Calculated properties

Q: What does r²SCAN give for substitutional C on an O site near the amorphous HfO2/amorphous In3GaZn2O8 interface (depth in a-In3GaZn2O8 = 2.5 Å, relative to interface 1) (remark: one site in one model; one charge is only metastable; the glass itself may hold the carrier; includes a wider rearrangement of the stack; the same calculation in HSE06 missed its lab check)?
A: The E(+1/0) − EV, with EV of amorphous In3GaZn2O8 is 2.08 eV and the E(0/-1) − EV, with EV of amorphous In3GaZn2O8 is 1.57 eV.